Calculated properties

DFT (r2SCAN) run on Mg6PdAu5 (Immm) finished: average volume per atom = 17 A^3/atom